Simulation summary

H hopping between interstitial positions in monoclinic HfO2 [P2_1/c, No. 14] (path: the lowest for long-range travel within one plane, charge +1) was studied in HSE06 hybrid DFT (remark: a rival form or path lies close; not checked against measurements), where its lowest principal value of the migration dipole tensor, P_saddle − ⟨P_ground⟩ with the ground state averaged over its orientations (positive when it dilates the lattice) equals -4.2 eV, its intermediate principal component of the activation elastic dipole, saddle point minus orientation-averaged ground state (positive if it expands the crystal) equals 1.6 eV and its maximum eigenvalue of the elastic dipole difference P_saddle − ⟨Pgs⟩, with ⟨ ⟩ the average over orientations (positive = expansive) equals 6.6 eV.